Computed values

| formula | case | theory | oxygen–hydrogen bond length for the most positive hydrogen [angstrom] | zero-point vibrational energy (ZPVE) [kJ/mol] | co-ordination number of the indium centre |
|---|---|---|---|---|---|
| [In(H2PO4)3(H2O)3]⁰(aq) | octahedral, singlet, ligand bound by 3 phosphoryl O, protonated at phosphoryl O ×6; ligand, in any protonation state: phosphate | B3LYP-D4/C-PCM with no outer waters | 0.974 | 503.5 | 6 |